DFT results

Crystal	Space group	System	Method	Remark	Result
MoN2(11-20)	P-6m2	5.8 Å thin film	vdW-DF3-opt1	doubtful: it includes the strain energy of another functional's geometry	E_surf 3.44 J m-2
CoTeI	-	neutral vacancy on the I sublattice (VI) in a sheet, 36 atoms/cell	r²SCAN	-	height difference Δz between the highest and lowest atoms 5.888 Å; average outward movement of the atoms coordinating the defect site 0.127 Å; largest atomic shift in the host crystal 0.130 Å